At the r2SCAN molecular dynamics level, one impact of a neutral 25 eV Kr atom on Si(100)-(2×1):H with one H per dimer Si atom (incident along the normal, aimed at a point 0.1 Å from the highest Si atom, on a line that passes 0.58 Å from H 1.4 Å above the top and 0.10 Å from Si at the top, slab at 0 K) (remark: one trajectory, not a mean) shows a Kr projectile depth at deepest penetration (from the topmost host atom, positive downward) of 1.70 angstrom, a minimum projectile–H distance along the trajectory of 1.85 angstrom, a minimum projectile–Si distance along the trajectory of 1.82 angstrom, a maximum Si recoil energy in the slab of 9.40 eV and a maximum H recoil energy in the slab of 1.94 eV.